compound	space group	case	theory	remark	result
tetragonal Co2B(101)/fcc Co(100)	-	-	r2SCAN+rVV10	-	work of separation 4.69 J/m²; shortest distance across 2.04 Å; contact potential 0.0367 eV
ZrCuSiP	P4/nmm	(113) surface	DFT (r2SCAN)	-	work function 4.53 eV
CoAl(110) on top of LiCl(001)	-	-	r2SCAN+rVV10	-	spacing 2.65 Å
orthorhombic ScAlN2(100) [wurtzite (11-20)]/orthorhombic OsP2(001)	-	-	r2SCAN+rVV10	-	work of separation 2.42 J/m²; shortest distance across 1.73 Å; interface dipole -3.41 eV
CaC2O4	Pmna	-	hybrid DFT (HSE06)	-	calculated band gap 4.91 eV
Be3Zr electrode on amorphous HfO2	-	-	DFT (r2SCAN)	a learned potential made the glass	work function of the parted electrode 3.76 eV; unrelaxed work of separation 3.28 J/m²
fcc Pb(111)/tetragonal HgCdTe2(112) [zincblende (110)]	-	-	r2SCAN+rVV10	this method failed a lab check: work of separation	work of separation 0.460 J/m²
cubic BAs(110)/rhombohedral KTbS2(10-14)	-	-	r2SCAN+rVV10	-	work of separation 0.395 J/m²; shortest distance across 1.94 Å; interface dipole 1.01 eV
In in Cu at 650 K	-	-	DFT (r2SCAN)	-	free energy of segregation to grain boundaries -0.561 eV; segregation energy at the deepest site -0.925 eV; volume added per dissolved atom 9.81 Å³
cubic antiperovskite Ca3PN(100)/rhombohedral BaGeF6(11-20)	-	-	r2SCAN+rVV10	-	work of separation 0.460 J/m²; shortest distance across 2.33 Å; interface dipole 0.0921 eV
cubic Cu3Au(110)/trigonal Mg3Nb6O11(11-20)	-	-	r2SCAN+rVV10	this method failed a lab check: work of separation	work of separation 1.71 J/m²
hexagonal Ti(10-11)/tetragonal FePd(101)	-	-	r2SCAN+rVV10	-	shortest distance across 2.38 Å
rhombohedral Ba2NF(10-14)/half-Heusler LiAlSi(110)	-	-	r2SCAN+rVV10	-	work of separation 0.983 J/m²; shortest distance across 1.88 Å; interface dipole -2.88 eV
CuAu(101) on Mg-ended KMgF3(001) (cubic perovskite structure)	-	-	r2SCAN+rVV10	this method failed a lab check: a work of adhesion's change between two substrates	work of separation 0.520 J/m²; work of adhesion (at most twice the metal's surface energy) 0.520 J/m²; contact angle 129 degrees
triclinic Te3SeO8(001)/tetragonal SnO2(100)	-	-	r2SCAN+rVV10	-	work of separation 0.349 J/m²; shortest distance across 2.16 Å; interface dipole -1.44 eV
tetragonal NbP(001)/orthorhombic Sr2Sn(100) interface	-	-	r2SCAN+rVV10 with HSE06 band edges	this method failed a lab check: a barrier's change between two metals on one substrate	electron barrier -0.0862 eV; hole barrier 0.614 eV
Fm-3m TiC(100) on R3m MoS2(0001)	-	-	r2SCAN+rVV10	this method failed a lab check: work of separation	work of separation 0.517 J/m²
Al0.125Ga0.875As0.5625Sb0.4375–Al0.25In0.75P heterointerface, coherently strained to (001)-oriented InP	-	-	HSE06 + spin-orbit coupling	-	electron barrier from the first layer into the second 0.115 eV; hole barrier from the first layer into the second 0.800 eV; calculated first layer's gap 0.843 eV; calculated second layer's gap 1.76 eV
Fm-3m VH2(111) on Pm-3m Sr3BiN(110)	-	-	r2SCAN+rVV10	-	shortest distance across 2.55 Å; interface dipole 2.41 eV
Pm-3m KMnF3(100) on Fm-3m NaBr(100)	-	-	r2SCAN+rVV10 with HSE06 band edges	-	valence offset (film less substrate) -0.125 eV; conduction offset (film less substrate) -0.386 eV
cubic CdTe(110)/trigonal MgBr2(0001) stack	-	-	r2SCAN+rVV10 with HSE06 band edges	-	valence offset (film less substrate) 2.49 eV; conduction offset (film less substrate) -1.68 eV
CaFI/PtSSe heterobilayer	-	-	HSE06 with r2SCAN's spin-orbit shift	-	calculated lower sheet's gap 2.11 eV; calculated upper sheet's gap 5.25 eV
rhombohedral Th3N4(01-15)/hexagonal CdSe(10-10)	-	-	r2SCAN+rVV10	-	work of separation 0.896 J/m²; shortest distance across 2.18 Å; interface dipole -1.30 eV
tetragonal AgAuF4(100)/tetragonal Cu2CdSnS4(001)	-	-	r2SCAN+rVV10	-	work of separation 0.404 J/m²; shortest distance across 2.16 Å; interface dipole 1.14 eV